First-principles data

gas-phase reaction Ru(Me-amd)3 → Ru(Me-amd)2 + Me-amd, Me-amd: N,N'-dimethylacetamidinato
functional: r²SCAN-D4//PBE0-D3(BJ)
remark: not checked against measurements
bond dissociation enthalpy, ΔH_298: 272.9 kJ/mol

gas-phase reaction InH2(OiPr) → InH(OiPr) + H
functional: ωB97M(2)//PBE0-D3(BJ)
remark: not checked against measurements
bond dissociation enthalpy, ΔH_298: 291.5 kJ/mol

gas-phase reaction BBr2 → BBr + Br
functional: ωB97M-V//PBE0-D3(BJ)
remark: not checked against measurements
bond dissociation enthalpy, ΔH_298: 254.4 kJ/mol
free energy change ΔG for the reaction at 298 K, 1 bar: 223 kJ/mol
free energy change ΔG for the reaction at 500 K, 1 bar: 201 kJ/mol
free energy change ΔG for the reaction at 700 K, 1 bar: 179 kJ/mol

gas-phase reaction SnH3(SH) → SnH3 + SH
functional: r²SCAN-D4//PBE0-D3(BJ)
remark: not checked against measurements
bond dissociation enthalpy, ΔH_298: 295.8 kJ/mol